Simulation summary

Q: What does DFT (r2SCAN) give for Ta4FeP (P4/mcc)?
A: The D_calc is 14.37 g/cc, the cohesive energy of the solid is 7.02 eV atom⁻¹ and the density of states at the Fermi level is 0.46 per eV per atom.
In experiments on it, the density is 14.45 g/cm³ (Nb4CoSi type, X-ray density, X-ray diffraction).

Q: What does r2SCAN+rVV10 give for Ra(PF6)2 (R-3m)?
A: The D_calc is 3.95 g/cc and the cohesive energy of the solid is 4.45 eV atom⁻¹.

Q: What does r2SCAN+rVV10 give for Hg3Te2Se (Cc)?
A: The D_calc is 7.91 g/cc, the decomposition energy (negative if stable) is 13 meV atom⁻¹, the cohesive energy of the solid is 1.84 eV atom⁻¹ and the density of states at the Fermi level is 0.01 per eV per atom.

Q: What does DFT (r2SCAN) give for Rh2PdSn (Fm-3m)?
A: The D_calc is 11.55 g/cc, the decomposition energy (negative if stable) is 83 meV atom⁻¹, the cohesive energy of the solid is 4.83 eV atom⁻¹ and the density of states at the Fermi level is 1.21 per eV per atom.

Q: What does DFT (r2SCAN) give for YCu2Si2 (I4/mmm)?
A: The D_calc is 5.80 g/cc, the cohesive energy of the solid is 4.88 eV atom⁻¹ and the density of states at the Fermi level is 0.23 per eV per atom.

Q: What does DFT (r2SCAN) give for RbAu3Se2 (P-3m1)?
A: The D_calc is 7.77 g/cc, the decomposition energy (negative if stable) is -23 meV atom⁻¹ and the cohesive energy of the solid is 3.18 eV atom⁻¹.

Task: estimate the DFT (r2SCAN) result for Sc3Ru2C3 (Cmcm).
Answer: D_calc 6.05 g/cc, decomposition energy (negative if stable) 308 meV atom⁻¹, cohesive energy of the solid 6.19 eV atom⁻¹ and density of states at the Fermi level 0.35 per eV per atom

Task: estimate the DFT (PBE) result for terbium monoantimonide (TbSb) (Fm-3m).
Answer: D_calc 7.74 g/cc, decomposition energy (negative if stable) -220 meV atom⁻¹ and density of states at the Fermi level 0.14 per eV per atom

Q: What does DFT (r2SCAN) give for LuOs2Ge2 (I4/mmm)?
A: The D_calc is 13.35 g/cc, the cohesive energy of the solid is 5.99 eV atom⁻¹ and the density of states at the Fermi level is 0.58 per eV per atom.

Task: estimate the DFT (r2SCAN) result for Na2Be2Si3O9 (Pnma).
Answer: D_calc 2.57 g/cc, decomposition energy (negative if stable) 5 meV atom⁻¹ and cohesive energy of the solid 5.95 eV atom⁻¹

Q: What does DFT (r2SCAN) give for caesium hexafluorozirconate (Cs2ZrF6) (P-3m1)?
A: The D_calc is 4.43 g/cc, the decomposition energy (negative if stable) is -36 meV atom⁻¹ and the cohesive energy of the solid is 5.06 eV atom⁻¹.

Task: estimate the DFT (r2SCAN) result for HfFe6Be6 (Immm).
Answer: D_calc 6.92 g/cc, decomposition energy (negative if stable) 75 meV atom⁻¹, cohesive energy of the solid 4.54 eV atom⁻¹ and density of states at the Fermi level 0.43 per eV per atom